Simulation summary

Within r²SCAN, charge-compensated Y/Ti co-doped polar orthorhombic Hf0.5Zr0.5O2 (Pca2_1) with Y on 12.5% and Ti on 6.25% of cation sites and vacancies on 3.12% of O sites (fully relaxed (zero stress), one Hf13Zr13Y4Ti2O62 SQS realization, single ferroelectric domain, Voigt axes 1 ∥ long lattice vector and 3 ∥ P counted from fluorite) (remark: not checked against measurements) is found to have a d33 of -0.8 pm/V, a d31 of -1.7 pm/V, a d32 of -0.9 pm/V, a d15 of -0.3 pm/V, a d24 of 10.7 pm/V and a clamped-film piezoelectric coefficient d33,f along c of -1.50 pm/V.
wurtzite Al0.75Sc0.25N alloyed with Hf at 2.08% of the metal sites and C at 2.08% of the non-metal sites (stress-free, Al35Sc12HfCN47 SQS supercell, one configuration, monodomain) was studied in GGA-PBEsol (remark: the same calculation in r2SCAN+rVV10 missed its lab check), where its d33 equals 21.9 pm/V, its d31 equals -7.9 pm/V, its d15 equals -2.7 pm/V and its clamped-film piezoelectric coefficient d33,f along c equals 12.25 pm/V.
Within DFT-LDA, wurtzite-type Al0.83Sc0.17N with gadolinium substituted on 12.5% of the cation sites (stress-free, Al34Sc8Gd6N48 SQS supercell, one configuration, monodomain) (remark: the same calculation in r2SCAN+rVV10 missed its lab check) is found to have a d33 of 20.1 pm/V, a d31 of -7.8 pm/V, a d15 of -3.9 pm/V and a clamped-film piezoelectric coefficient d33,f along c of 10.87 pm/V.
Within r²SCAN, polar orthorhombic HfO2 with Si substituting for 6.25% of the cations (fully relaxed (zero stress), one Hf30Si2O64 SQS realization, single ferroelectric domain, Voigt axes 1 ∥ long lattice vector and 3 ∥ P counted from fluorite) (remark: not checked against measurements; uncertain, as one strain is very soft) is found to have a d33 of -4.0 pm/V, a d31 of -11.2 pm/V, a d32 of 0.6 pm/V, a d15 of -22.2 pm/V and a d24 of 7.3 pm/V.
Within HSE, wurtzite-type AlN with scandium substituted on 25% of the cation sites (stress-free, Al36Sc12N48 SQS supercell, one configuration, monodomain) is found to have a d33 of 15.0 pm/V, a d31 of -5.5 pm/V, a d15 of -2.4 pm/V and a clamped-film piezoelectric coefficient d33,f along c of 9.20 pm/V.
Within DFT-LDA, wurtzite GaN doped with Be on 18.8% of cation sites and charge-compensated by vacancies on 6.25% of the N sites (stress-free, Ga39Be9N45 SQS supercell, one configuration, monodomain) (remark: the same calculation in r2SCAN+rVV10 missed its lab check) is found to have a d33 of 3.2 pm/V, a d31 of -1.8 pm/V, a d15 of -3.4 pm/V and a clamped-film piezoelectric coefficient d33,f along c of 2.21 pm/V.
Within DFT-LDA, Ta- and N-doped o-HfO2 (Pca2₁), Ta on 3.12% of cation sites and N on 1.56% of anion sites (fully relaxed (zero stress), one Hf31TaO63N SQS realization, single ferroelectric domain, Voigt axes 1 ∥ long lattice vector and 3 ∥ P counted from fluorite) (remark: not checked against measurements) is found to have a d33 of -2.3 pm/V, a d31 of -1.7 pm/V, a d32 of -1.8 pm/V, a d15 of -1.9 pm/V, a d24 of 7.6 pm/V and a clamped-film piezoelectric coefficient d33,f along c of -3.46 pm/V.
Ga,Nb-codoped polar orthorhombic ZrO2 (Pca2₁) with 6.25% Ga and 6.25% Nb on the cation sites (fully relaxed (zero stress), one Zr28Ga2Nb2O64 SQS realization, single ferroelectric domain, Voigt axes 1 ∥ long lattice vector and 3 ∥ P counted from fluorite) was studied in r²SCAN (remark: not checked against measurements), where its d33 equals -1.9 pm/V, its d31 equals -8.5 pm/V, its d32 equals -3.3 pm/V, its d15 equals -6.9 pm/V, its d24 equals 12.2 pm/V and its clamped-film piezoelectric coefficient d33,f along c equals -4.80 pm/V.
polar orthorhombic (Pca21) ZrO2 with Mg on 3.12% of the cation sites and Mo on 3.12% of the cation sites (stress-free, one quasi-random Zr30MgMoO64 cell, single domain, axis 1 the long one and 3 along the polarization as counted from fluorite) was studied in r²SCAN (remark: not checked against measurements), where its d33 equals -2.8 pm/V, its d31 equals -10.0 pm/V, its d32 equals -3.4 pm/V, its d15 equals -6.4 pm/V, its d24 equals 8.6 pm/V and its clamped-film piezoelectric coefficient d33,f along c equals -5.76 pm/V.
Within HSE, polar orthorhombic (Pca21) ZrO2 with Ta on 6.25% of the cation sites and N on 3.12% of the anion sites (stress-free, one quasi-random Zr30Ta2O62N2 cell, single domain, axis 1 the long one and 3 along the polarization as counted from fluorite) (remark: not checked against measurements) is found to have a d33 of -1.4 pm/V, a d31 of -5.5 pm/V, a d32 of -2.6 pm/V, a d15 of -5.0 pm/V, a d24 of 7.7 pm/V and a clamped-film piezoelectric coefficient d33,f along c of -3.53 pm/V.
Within DFT-LDA, Y,Ta-codoped polar orthorhombic ZrO2 (Pca2₁) with 3.12% Y and 3.12% Ta on the cation sites (fully relaxed (zero stress), one Zr30YTaO64 SQS realization, single ferroelectric domain, Voigt axes 1 ∥ long lattice vector and 3 ∥ P counted from fluorite) (remark: not checked against measurements) is found to have a d33 of -3.6 pm/V, a d31 of -0.9 pm/V, a d32 of -2.8 pm/V, a d15 of -2.0 pm/V, a d24 of 9.1 pm/V and a clamped-film piezoelectric coefficient d33,f along c of -4.87 pm/V.
Mg-Si co-doped wurtzite GaN with 4.17% Mg and 4.17% Si on the cation sites (stress-free, Ga44Mg2Si2N48 SQS supercell, one configuration, monodomain) was studied in HSE (remark: the same calculation in r2SCAN+rVV10 missed its lab check), where its d33 equals 2.7 pm/V, its d31 equals -1.4 pm/V, its d15 equals -3.0 pm/V and its clamped-film piezoelectric coefficient d33,f along c equals 2.02 pm/V.
Within r2SCAN+rVV10, La,Ta-codoped polar orthorhombic Hf0.5Zr0.5O2 (Pca2₁) with 3.12% La and 3.12% Ta on the cation sites (fully relaxed (zero stress), one Hf15Zr15LaTaO64 SQS realization, single ferroelectric domain, Voigt axes 1 ∥ long lattice vector and 3 ∥ P counted from fluorite) (remark: not checked against measurements) is found to have a d33 of -2.7 pm/V, a d31 of -3.4 pm/V, a d32 of -2.1 pm/V, a d15 of -2.9 pm/V, a d24 of 7.8 pm/V and a clamped-film piezoelectric coefficient d33,f along c of -4.46 pm/V.
Within DFT-LDA, charge-compensated Gd/Sc co-doped polar orthorhombic ZrO2 (Pca2_1) with Gd on 3.12% and Sc on 3.12% of cation sites and vacancies on 1.56% of O sites (fully relaxed (zero stress), one Zr30GdScO63 SQS realization, single ferroelectric domain, Voigt axes 1 ∥ long lattice vector and 3 ∥ P counted from fluorite) (remark: not checked against measurements) is found to have a d33 of -3.4 pm/V, a d31 of 0.0 pm/V, a d32 of -2.8 pm/V, a d15 of -1.4 pm/V, a d24 of 10.0 pm/V and a clamped-film piezoelectric coefficient d33,f along c of -4.40 pm/V.
polar orthorhombic (Pca21) HfO2 with Sr on 3.12% of the cation sites and compensating vacancies on 1.56% of the O sites (fully relaxed (zero stress), one Hf31SrO63 SQS realization, single ferroelectric domain, Voigt axes 1 ∥ long lattice vector and 3 ∥ P counted from fluorite) was studied in HSE (remark: not checked against measurements), where its d33 equals -1.6 pm/V, its d31 equals -3.7 pm/V, its d32 equals -2.0 pm/V, its d15 equals -3.9 pm/V, its d24 equals 4.8 pm/V and its clamped-film piezoelectric coefficient d33,f along c equals -3.22 pm/V.
Within HSE, charge-compensated Gd/Ge co-doped polar orthorhombic Hf0.5Zr0.5O2 (Pca2_1) with Gd on 12.5% and Ge on 6.25% of cation sites and vacancies on 3.12% of O sites (fully relaxed (zero stress), one Hf13Zr13Gd4Ge2O62 SQS realization, single ferroelectric domain, Voigt axes 1 ∥ long lattice vector and 3 ∥ P counted from fluorite) (remark: not checked against measurements) is found to have a d33 of -0.9 pm/V, a d31 of -0.1 pm/V, a d32 of -1.4 pm/V, a d15 of 4.2 pm/V, a d24 of 15.9 pm/V and a clamped-film piezoelectric coefficient d33,f along c of -1.48 pm/V.
Within HSE, wurtzite AlN alloyed with Si at 2.08% of the metal sites and C at 2.08% of the non-metal sites (stress-free, Al47SiCN47 SQS supercell, one configuration, monodomain) (remark: the same calculation in r2SCAN+rVV10 missed its lab check) is found to have a d33 of 5.2 pm/V, a d31 of -2.1 pm/V, a d15 of -2.6 pm/V and a clamped-film piezoelectric coefficient d33,f along c of 4.02 pm/V.
Within GGA-PBEsol, Li-Zr co-doped wurtzite GaN with 4.17% Li and 8.33% Zr on the cation sites (stress-free, Ga42Zr4Li2N48 SQS supercell, one configuration, monodomain) (remark: the same calculation in r2SCAN+rVV10 missed its lab check) is found to have a d33 of 4.9 pm/V, a d31 of -2.3 pm/V, a d15 of -3.7 pm/V and a clamped-film piezoelectric coefficient d33,f along c of 3.40 pm/V.
Within r²SCAN, wurtzite AlN with Nd on 8.33% of the cation sites (stress-free, one quasi-random Al44Nd4N48 cell, single domain) (remark: the same calculation in r2SCAN+rVV10 missed its lab check) is found to have a d33 of 6.0 pm/V, a d31 of -2.6 pm/V, a d15 of -3.6 pm/V and a clamped-film piezoelectric coefficient d33,f along c of 4.34 pm/V.
Within r²SCAN, wurtzite GaN with Er on 41.7% of the cation sites (stress-free, one quasi-random Ga28Er20N48 cell, single domain) (remark: the same calculation in r2SCAN+rVV10 missed its lab check) is found to have a d33 of 19.7 pm/V, a d31 of -8.3 pm/V, a d15 of -4.8 pm/V and a clamped-film piezoelectric coefficient d33,f along c of 9.55 pm/V.
charge-compensated La/Ce co-doped polar orthorhombic ZrO2 (Pca2_1) with La on 6.25% and Ce on 3.12% of cation sites and vacancies on 1.56% of O sites (fully relaxed (zero stress), one Zr29La2CeO63 SQS realization, single ferroelectric domain, Voigt axes 1 ∥ long lattice vector and 3 ∥ P counted from fluorite) was studied in HSE (remark: not checked against measurements), where its d33 equals -1.9 pm/V, its d31 equals -3.9 pm/V, its d32 equals -2.6 pm/V, its d15 equals -5.0 pm/V, its d24 equals 7.8 pm/V and its clamped-film piezoelectric coefficient d33,f along c equals -3.76 pm/V.
Within GGA-PBEsol, wurtzite-type Al0.83Sc0.17N with lutetium substituted on 4.17% of the cation sites (stress-free, Al38Sc8Lu2N48 SQS supercell, one configuration, monodomain) (remark: the same calculation in r2SCAN+rVV10 missed its lab check) is found to have a d33 of 13.6 pm/V, a d31 of -5.3 pm/V, a d15 of -3.2 pm/V and a clamped-film piezoelectric coefficient d33,f along c of 8.33 pm/V.
Within DFT-LDA, polar orthorhombic (Pca21) Hf0.5Zr0.5O2 with Zn on 3.12% of the cation sites and compensating vacancies on 1.56% of the O sites (fully relaxed (zero stress), one Zr16Hf15ZnO63 SQS realization, single ferroelectric domain, Voigt axes 1 ∥ long lattice vector and 3 ∥ P counted from fluorite) (remark: not checked against measurements) is found to have a d33 of -2.7 pm/V, a d31 of -1.0 pm/V, a d32 of -2.7 pm/V, a d15 of -1.6 pm/V, a d24 of 8.6 pm/V and a clamped-film piezoelectric coefficient d33,f along c of -3.95 pm/V.
charge-compensated Gd/Ti co-doped polar orthorhombic HfO2 (Pca2_1) with Gd on 6.25% and Ti on 3.12% of cation sites and vacancies on 1.56% of O sites (fully relaxed (zero stress), one Hf29Gd2TiO63 SQS realization, single ferroelectric domain, Voigt axes 1 ∥ long lattice vector and 3 ∥ P counted from fluorite) was studied in HSE (remark: not checked against measurements), where its d33 equals -2.1 pm/V, its d31 equals -9.3 pm/V, its d32 equals -1.7 pm/V, its d15 equals -7.0 pm/V, its d24 equals 5.5 pm/V and its clamped-film piezoelectric coefficient d33,f along c equals -4.37 pm/V.
wurtzite-type AlN with dysprosium substituted on 16.7% of the cation sites (stress-free, Al40Dy8N48 SQS supercell, one configuration, monodomain) was studied in HSE (remark: the same calculation in r2SCAN+rVV10 missed its lab check), where its d33 equals 9.0 pm/V, its d31 equals -3.9 pm/V, its d15 equals -3.9 pm/V and its clamped-film piezoelectric coefficient d33,f along c equals 5.88 pm/V.
Within r2SCAN+rVV10, wurtzite GaN with Sc on 50% of the cation sites, with the dopants filling adjacent basal planes in turn (stress-free, Ga24Sc24N48 cell, single domain) (remark: this method missed its lab check) is found to have a d33 of 8.6 pm/V, a d31 of -3.6 pm/V, a d15 of -5.4 pm/V and a clamped-film piezoelectric coefficient d33,f along c of 4.98 pm/V.
charge-compensated La/Ge co-doped polar orthorhombic ZrO2 (Pca2_1) with La on 12.5% and Ge on 6.25% of cation sites and vacancies on 3.12% of O sites (fully relaxed (zero stress), one Zr26La4Ge2O62 SQS realization, single ferroelectric domain, Voigt axes 1 ∥ long lattice vector and 3 ∥ P counted from fluorite) was studied in GGA-PBEsol (remark: not checked against measurements; the polar phase is strongly distorted; a more distorted form of the stress-free polar phase is lower), where its d33 equals -1.3 pm/V, its d31 equals -4.1 pm/V, its d32 equals -1.1 pm/V, its d15 equals -0.6 pm/V, its d24 equals 19.1 pm/V and its clamped-film piezoelectric coefficient d33,f along c equals -2.58 pm/V.
Within HSE, polar orthorhombic (Pca21) Hf0.5Zr0.5O2 with In on 12.5% of the cation sites and compensating vacancies on 3.12% of the O sites (fully relaxed (zero stress), one Hf14Zr14In4O62 SQS realization, single ferroelectric domain, Voigt axes 1 ∥ long lattice vector and 3 ∥ P counted from fluorite) (remark: not checked against measurements; functionals disagree widely) is found to have a d33 of -0.4 pm/V and a clamped-film piezoelectric coefficient d33,f along c of -2.04 pm/V.
Within GGA-PBEsol, wurtzite AlN with Y on 50% of the cation sites (stress-free, one quasi-random Al24Y24N48 cell, single domain) (remark: the same calculation in r2SCAN+rVV10 missed its lab check) is found to have a d33 of 39.2 pm/V, a d31 of -15.6 pm/V, a d15 of -3.7 pm/V and a clamped-film piezoelectric coefficient d33,f along c of 17.29 pm/V.
Within HSE, polar orthorhombic (Pca21) HfO2 with Ni on 6.25% of the cation sites and compensating vacancies on 3.12% of the O sites (fully relaxed (zero stress), one Hf30Ni2O62 SQS realization, single ferroelectric domain, Voigt axes 1 ∥ long lattice vector and 3 ∥ P counted from fluorite) (remark: not checked against measurements) is found to have a d33 of -0.8 pm/V, a d31 of -2.6 pm/V, a d32 of -1.6 pm/V, a d15 of -1.8 pm/V, a d24 of 6.3 pm/V and a clamped-film piezoelectric coefficient d33,f along c of -1.98 pm/V.
wurtzite-type AlN with erbium substituted on 50% of the cation sites (stress-free, Al24Er24N48 SQS supercell, one configuration, monodomain) was studied in GGA-PBEsol (remark: the same calculation in r2SCAN+rVV10 missed its lab check), where its d33 equals 41.3 pm/V, its d31 equals -16.5 pm/V, its d15 equals -2.9 pm/V and its clamped-film piezoelectric coefficient d33,f along c equals 17.12 pm/V.
Within GGA-PBEsol, Mg-V co-doped wurtzite AlN with 4.17% Mg and 2.08% V on the cation sites (stress-free, Al45Mg2VN48 SQS supercell, one configuration, monodomain) (remark: the same calculation in r2SCAN+rVV10 missed its lab check) is found to have a d33 of 6.8 pm/V, a d31 of -2.7 pm/V, a d15 of -3.0 pm/V and a clamped-film piezoelectric coefficient d33,f along c of 4.98 pm/V.